Within r2SCAN, ThCr2Si2-type Rh2BaAs2 is found to have a ΔHf of -0.94 eV per atom.

Tl3InTe3 in P-1 was studied in r²SCAN+rVV10, where its volumetric mass density equals 7.65 g/cm³ and its E_coh equals 2.84 eV per atom.